Computed values

We ran r²SCAN+rVV10 on ZrMo4Se10 (P-3m1) and found that its atomic volume is 21.3 Å^3/atom.